| compound | symmetry | case | method | remark | result |
|---|---|---|---|---|---|
| ordered Mg<sub>0.5</sub>Zn<sub>0.5</sub>CuGa | P-3m1 | - | r²SCAN | - | ρ 6.642 g/cm^3; average nearest-neighbor distance 2.558 Å; cell parameter a 4.217 Å; unit-cell parameter c 5.784 Å; average of the 14 shortest interatomic distances from the Cu site 2.909 Å |
| Ca<sub>4</sub>BiTe<sub>2</sub>I | I4/mmm | - | r²SCAN | - | direction-averaged hole mass m<sub>h</sub> (harmonic mean) 0.460 m0 |
| LiInSeS | I212121 | - | rev-vdW-DF2 | - | atomic volume 24.7 Å³ per atom |
| NOClF<sub>4</sub> | I4cm | at a pressure of 3 GPa | HSE06+D3 | without LO-TO splitting | highest optical phonon frequency at Γ 2447 1/cm |